compound & symmetry & method & remark & top optical phonon [cm⁻¹] \\
\hline
PbSe & #160 & DFT-r2SCAN & without LO-TO splitting & 163 \\